Calculated properties

Task: estimate the r²SCAN+U result for NiZrO3 (space group R-3, rhombohedral).
Answer: mass per unit volume 5.75 g/cm^3 and energy relative to competing phases 123 meV per atom